DFT results

crystal  system  functional  remark  29Si isotropic hyperfine interaction at the main spin-bearing atom, charge state +1 [MHz]
carbon vacancy close to the interface between a SiO2 overlayer and 4H-SiC(1-100)  in 4H-SiC, d = 3.8 Å from interface 2, site CN = 4 (Si)  HSE06  one site in one model; this method missed its lab check  -244.9